PBEsol gives the (11-20) surface of HfTi2C2 (space group R-3m) (7.9 Å film) a specific surface energy of 3.0 J/m2.

rVV10 gives a sheet of TaWS3Se (space group Cm) (2 layers) a density of states within about 0.2 eV of the Fermi energy of 0.522 states/eV per atom.

HSE06 predicts that the (11-20) surface of NaTbS2 (space group R-3m) (7.9 Å film) has a net magnetization of 1.5 μB per atom.

HSE06 gives the point defect O_{N} in InGa3N2As2 (space group Cmm2) (1 of 8 replaced) a substitutional energy of -2.8 eV.

r²SCAN+D3(BJ)-ATM gives the point defect Ge_{S} (site 4 of 5) in ZnS (space group Cm) (1 of 20 replaced) (remark: doubtful) a substitutional energy of 4.5 eV.

AM05 gives the neutral point defect H_{i} in Y3In3TiS8 (space group R-3m) (30-atom supercell, referenced to the pure elements) (remark: doubtful: it includes the strain energy of another functional's geometry) an E_f of 1.2 eV.

r²SCAN+rVV10 gives the point defect Nb_{Ti} in V2Ti2O7 (space group C2/m) (1 of 6 replaced) a total spin magnetic moment of the cell of 13 μ_B and a maximum local spin moment of 1.886 μ_B.

r2SCAN predicts that the neutral point defect V_{Sc} in SrSc2FeO6 (space group R-3) (supercell size: 30 atoms) has an average outward movement of the atoms coordinating the defect site of 0.096 angstrom and a greatest distance moved by any host atom of 2.193 angstrom.

PET-OMat-S (machine-learned potential) gives Mo2RhCo (space group Pmmm) an arithmetic mean of the Voigt and Reuss shear moduli of 111.7 GPa, an E_VRH of 291.6 GPa, a Poisson's ratio ν_H in the Hill approximation of 0.305, a longitudinal wave speed c_L in a polycrystal of 6.136 km/s, a S-wave velocity of the polycrystalline material of 3.249 km/s and a θ_D^el of 449.9 K.

PBEsol predicts that a neutral Co vacancy (15-fold site) in Co5Si3 (space group P63/mcm) (32-atom cell) has an average outward movement of the atoms coordinating the defect site of -0.003 angstrom and a greatest distance moved by any host atom of 0.235 angstrom.

PBEsol gives Nb4FeP (space group P4/mcc) a density of states within about 0.4 eV of the Fermi energy of 0.976 states/eV per atom.

HSE06 predicts that the point defect S_{O} (site 2 of 8) in SiO2 (space group C2/m) (1 of 24 replaced) has a calculated largest eigenvalue gap in the neighborhood of the Fermi level of 5.901 eV and a calculated electronic gap between occupied and empty levels of 5.901 eV. As measured, undoped SiO2 (quartz, P3121) has a band gap of 9.0 eV (approximate).